Computed values

Compound & Method & Remark & Conduction band offset of In0.1875Al0.8125As0.375Sb0.625 with respect to Cd0.25Mg0.75Se0.6875Te0.3125 [eV] \\
\hline
Cd0.25Mg0.75Se0.6875Te0.3125/In0.1875Al0.8125As0.375Sb0.625 on GaSb(110) & HSE06+SOC & this method failed a lab check: barrier for electrons & 0.367 \\